DFT results

1. Al3RhCo2 in P4/mmm: MACE-MPA-0 (machine-learned potential) (remark: without LO-TO splitting) ω_max(Γ) 354 cm^-1